Computed values

Within r2SCAN+rVV10, a surface Hf atom (bonded to 7 O; 3.3 Å below the surface's top heavy atom; one of 2 alike) of amorphous HfO2 with a surface OH density of 6.7 nm⁻² (remark: one small patch, and a learned potential made the glass) is found to have a shortest Hf-O bond distance of 2.09 angstrom and a longest Hf–O bond length of 2.31 angstrom.